Computed values

PBEsol predicts that BeHg3S4 (Amm2) has an E_form of -0.31 eV per atom.
SevenNet-l3i5 (machine-learned potential) gives Zn4IrY5 (P4/mmm) an E_form of -0.50 eV per atom.